First-principles data

r²SCAN ΔSCF on r²SCAN+rVV10 geometries gives a Se atom (in Cl2HHfSe; bonded to H and Hf; accepting an H bond from O) of the adsorbed product of the step O-HfCl3* + H2Se → O-HfCl2(SeH)* + HCl (earlier: HfCl4 binds at O-H and loses Cl as HCl) on low-cristobalite SiO2 (101) facet terminated by single silanols at 4.9/nm² (coverage = 0.61/nm2) (remark: its lab check passed, but had no case like this; its calibration, in a metal, may not carry over; the product may have lower forms) a binding energy Eb of the selenium 3d5/2 level with respect to the vacuum level of the surface without adsorbates (calibrated to one measured line) of 60.37 eV.
PBEsol ΔSCF on r²SCAN+rVV10 geometries predicts that a Se atom (bonded to 3 Rh of the surface) of reacted H2Se (split into Se (on Rh) and 2 × H (on Rh)) on bare (111)-oriented rhodium surface (coverage = 1.01/nm2) (remark: its lab check passed, but had no case like this; its calibration, in a metal, may not carry over; other products may be lower) has a Se 3d5/2 binding energy (referenced to the Fermi level, calibrated to one measured line) of 53.98 eV.
RPBE ΔSCF on r²SCAN+rVV10 geometries gives a Se atom (bonded to Si and 2 Ni of the surface) of reacted H2Se (split into Se (on Ni and Si) and 2 × H (on Si)) on clean NiSi(010) surface (indexed in Pnma with b as the shortest axis) (coverage = 0.89/nm2) (remark: its lab check passed, but had no case like this; the thin slab distorts; the surface is metastable, as it has a lower form; its calibration, in a metal, may not carry over; other products may be lower) a Se 3d5/2 binding energy (referenced to the Fermi level, calibrated to one measured line) of 53.64 eV.
PBEsol ΔSCF on r²SCAN+rVV10 geometries gives a Se atom (bonded to 2 C) of gaseous diethylselenium (SeEt2) (molecule in vacuo) (remark: its lab check passed, but lacked some of these elements; its calibration, in a metal, may not carry over) a Se 3d5/2 BE (vs. E_vac, one-point calibration to experiment) of 60.59 eV.
r²SCAN ΔSCF on r²SCAN+rVV10 geometries predicts that a Se atom (bonded to 2 H, and to Cu of the surface) of intact adsorbed H2Se on bare (111)-oriented copper surface (coverage = 1.14/nm2) (remark: its lab check passed, but had no case like this; its calibration, in a metal, may not carry over) has a Se 3d5/2 binding energy (referenced to the Fermi level, calibrated to one measured line) of 56.30 eV.
r²SCAN ΔSCF on r²SCAN+rVV10 geometries predicts that a Se atom (in HSe; bonded to H, and to Si and Co of the surface) of reacted H2Se (split into HSe (on Co and Si) and H (on Co)) on adsorbate-free CoSi2(111) cut to expose an intact Si-Co-Si sandwich layer (coverage = 0.91/nm2) (remark: its lab check passed, but had no case like this; its calibration, in a metal, may not carry over; other products may be lower) has a Se 3d5/2 binding energy (referenced to the Fermi level, calibrated to one measured line) of 54.93 eV.
PBEsol ΔSCF on r²SCAN+rVV10 geometries predicts that a Se atom (bonded to 2 H, and to Ru of the surface) of intact adsorbed H2Se on bare (0001)-oriented ruthenium surface (coverage = 0.99/nm2) (remark: its lab check passed, but had no case like this; its calibration, in a metal, may not carry over; at best metastable, as a reacted form is lower) has a Se 3d5/2 binding energy (referenced to the Fermi level, calibrated to one measured line) of 55.74 eV.
PBEsol ΔSCF on r²SCAN+rVV10 geometries gives a Se atom (in HSe; bonded to H, and to Al of the surface) of reacted H2Se (split into HSe (on Al) and H (on O)) on bare α-Al2O3 (0001) substrate (coverage = 0.73/nm2) (remark: its lab check passed, but had no case like this; its calibration, in a metal, may not carry over; other products may be lower) a binding energy Eb of the selenium 3d5/2 level with respect to the vacuum level of the surface without adsorbates (calibrated to one measured line) of 59.25 eV.
r²SCAN ΔSCF on r²SCAN+rVV10 geometries gives a Se atom (bonded to 2 H, and to Ni of the surface) of intact adsorbed H2Se on clean NiAl(110) slab (coverage = 1.08/nm2) (remark: its lab check passed, but had no case like this; its calibration, in a metal, may not carry over; at best metastable, as a reacted form is lower) a Se 3d5/2 binding energy (referenced to the Fermi level, calibrated to one measured line) of 56.25 eV.